Computed values

DFT-HSE06 run on monoclinic Hf(SeO3)2 in P21/c, no. 14 finished: calculated band gap = 5.39 eV
DFT-r2SCAN run on Cu3MnO5 in C2221 finished: calculated band gap = 0.00 eV